With HSE06, we obtain for an As_Hf center in baddeleyite-type hafnia (overall spin moment 0 μB when the defect charge is +1, 1 μB when it is 0) (remark: one charge is never the lowest (negative U); the host also self-traps holes; such energies were too low in their lab check) a vertical luminescence energy for valence-band hole capture, initial defect charge 0 of 0.78 eV and a vertical photoionization energy for hole emission from charge state +1 of 5.00 eV.